Crystal, Symmetry, Functional, Unsigned longitudinal piezoelectric modulus d in the c direction [pC/N]
BaZn3O4, Cmc21, "r2SCAN, for one domain at 0 K", 44.3
CaGeN2, "P41212, #92", "r2SCAN, for one domain at 0 K", 0.0
gadolinium orthoferrite, "P63cm, #185", "r2SCAN+U, for one domain at 0 K", 0.9
Zn(OH)2·H2O, "P31c, #159", "r2SCAN, for one domain at 0 K", 10.3